Calculated properties

When a Pca2_1 Hf0.5Zr0.5O2 (010) slab in vacuum (6 cation layers) (polar axis c, Hf and Zr in alternate planes, 2×1 cell, bare, doped with 1 Sr for Hf and 1 O vacancy per 53 Å² cell, dopants in the middle layers) is calculated with PBEsol on r2SCAN+rVV10 geometries (remark: not checked against measurements; includes a lasting rearrangement of the host; includes a rearrangement of a face), the solution energy (taking up rock-salt SrO and giving off monoclinic HfO2) is -0.084 eV per Sr and the magnitude of the change on doping in the vacuum-level step is 1.16 eV. We ran PBEsol on HSE06 geometries on the (N_{O} + V_{In}) complex in bixbyite In2O3 (Ia-3, No. 206) (charge 0, spin 1, on the In site with 6 O at a mean 2.19 Å, about C1 symmetry, nucleus: In with 5 O at 2.09 to 2.18 Å, 3.47 Å from the atom with the most spin) (remark: the isotropic part lacks core polarization) and found that its isotropic ¹¹⁵In hyperfine coupling a is 25.3 MHz and its axial ¹¹⁵In hyperfine coupling b (A∥ = a + 2b) is 3.81 MHz.